{"formula": "hexagonal B2Ti", "sg": "P6/mmm", "case": "F hopping between interstitial positions, fastest direction, in the (001) plane, at 1 bar F2, assuming a dilute solution and no compound formation", "xc": "RPBE + harmonic transition-state theory on rescaled r²SCAN geometries and vibrations", "remark": "not checked against measurements", "common logarithm of the permeability coefficient in atoms per metre per second at 100 °C": -53.4, "common logarithm of the permeability coefficient in atoms per metre per second at 400 °C": -21.6, "common logarithm of the permeability coefficient in atoms per metre per second at 800 °C": -6.8}
{"formula": "hexagonal B2Ta", "sg": "P6/mmm", "case": "Cl hopping between interstitial positions, along the fastest axis, almost isotropic, HCl and H2 partial pressures of 1 bar each, dilute-solution approximation, compound formation neglected", "xc": "r²SCAN + harmonic transition-state theory", "remark": "not checked against measurements; the real crystal is probably full of vacancies, unlike this ideal one; the small cell strains the interstitial, raising its energy; the small cell strains the saddle, raising its energy", "common logarithm of the permeability coefficient in atoms per metre per second at 100 °C": -160.4, "common logarithm of the permeability coefficient in atoms per metre per second at 400 °C": -81.5, "common logarithm of the permeability coefficient in atoms per metre per second at 800 °C": -44.7}